Computed values

Formula & Space group & Theory & Shear modulus [GPa] & Young's modulus [GPa] \\
\hline
gadolinium titanate pyrochlore & - & r²SCAN & 107 & 273 \\
LiCrGe₂O₆ & C2/c & r²SCAN+U & 59 & 151 \\
CaB₄ (calcium tetraboride) & P4/mbm & r²SCAN & 122 & 287 \\
CaV₃O₈ & C2/m & r²SCAN+U+rVV10 & 41 & 103 \\
SrCeN₂ & R3̄m & r²SCAN & 64 & 163 \\
NiAs-type nickel bismuthide & - & r²SCAN & 42 & 110 \\
ScInTe₂ & R3̄m & r²SCAN+rVV10 & 24 & 60 \\
Bi₂TeS₂ & R3m & r²SCAN+rVV10 & 21 & 52 \\